First-principles data

Q: What does r2SCAN give for an O atom (bonded to 1 In and 3 Zn; 3.84 Å from the defect) at an O vacancy (charge +2; the missing O was bonded to 1 In, 1 Ga and 1 Zn; nearest metals In at 1.9 Å, Zn at 2.0 Å, Ga at 2.5 Å, Ga at 3.1 Å and Ga at 3.3 Å) in melt-quenched amorphous InGaZnO$_4$ (quench rate 270 K/ps) (remark: not checked against measurements; a learned potential made the glass; without the cell's charged background, about 0.2 eV higher per unit of positive charge; with the core hole its sign may differ)?
A: The initial-state O 1s binding-energy shift (relative to its element's mean in the defect-free film) is 0.28 eV and the initial-state O 1s binding-energy shift (relative to the same atom without the defect) is 0.24 eV.